crystal & space group & system & experiment & theory & remark & result \\
\hline
Al8P3As4Sb & Pm & - & - & HSE06 & - & lattice constant a 6.560 Å; lattice constant b 3.998 Å; lattice constant c 13.87 Å \\
Zr6Pb2O & P4/mnc & neutral O_i center, 36-atom cell & - & PBEsol & - & density of states within about 0.4 eV of the Fermi level 0.736 states/eV per atom \\
nickel tungstate (NiWO4) & P2/c & Al_W center, 25% Al & undoped NiWO4 (wolframite, P2/c): band gap 2.97 eV & M06-2X & not the ground state; doubtful & computed widest gap near the Fermi level 4.093 eV \\
RbClF (110) & I4/mmm & 8.4 Å film & - & MS-PBEl & - & electron affinity 2.34 eV \\
RaCdSbF & P4/nmm & Sn_Sb center, 1 in 8 & - & PBEsol & - & computed gap between filled and empty levels 0.000 eV \\
Sr2CoTcO6 & I4/m & - & - & PBEsol & not the ground state; without LO-TO splitting & highest zone-center phonon 704 cm⁻¹ \\
SrCoSi & P4/nmm & - & - & r²SCAN+rVV10 & - & density of states within about 0.2 eV of the Fermi level 0.513 states/eV per atom \\
LaNiGe & P63/mmc & (11-20) surface, 4.1 Å film & - & PBEsol & - & density of states within about 0.2 eV of the Fermi level 1.489 states/eV per atom \\